Simulation summary

- Tl3Zr5 (I4/mcm): r²SCAN total magnetic moment per atom 0.35 μ_B/atom
- FeSb2O6 (P42/mnm): r²SCAN (remark: the magnetic order is undecided) total magnetic moment per atom 0.46 μ_B/atom
- NiAg2Ba2O2S2 (I4/mmm): r²SCAN total magnetic moment per atom 0.00 μ_B/atom
- TiCaN2 (P4/nmm): HSE06 total magnetic moment per atom 0.00 μ_B/atom
- Ce2Rh3Ge5 (Ibam): r²SCAN (remark: the magnetic order is undecided) total magnetic moment per atom 0.03 μ_B/atom
- TaCu2LiSe4 (I-42m): vdW-DF-cx total magnetic moment per atom 0.00 μ_B/atom
- Co2YBaO5 (Pmma): r²SCAN total magnetic moment per atom 0.00 μ_B/atom
- Ti2Ge3O10 (P1): r²SCAN total magnetic moment per atom 0.00 μ_B/atom
- GaZn2CuTe4 (I-42m): r2SCAN+rVV10 total magnetic moment per atom 0.00 μ_B/atom
- Sb2Te3 (C2/c): r2SCAN+D4 total magnetic moment per atom 0.00 μ_B/atom
- HfCoF6 (P-1): r2SCAN+U total magnetic moment per atom 0.00 μ_B/atom
- OsCrBa2O6 (Fm-3m): PBE total magnetic moment per atom 0.00 μ_B/atom
- Ni3Mg2GeO8 (R3m): r²SCAN (remark: the magnetic order is undecided) total magnetic moment per atom 0.29 μ_B/atom
- WZnTeO6 (P21212): r²SCAN total magnetic moment per atom 0.00 μ_B/atom
- GaLi5 (P-3m1): PBE total magnetic moment per atom 0.00 μ_B/atom
- Sc3Ir3Si4 (Im-3m): PBE total magnetic moment per atom 0.00 μ_B/atom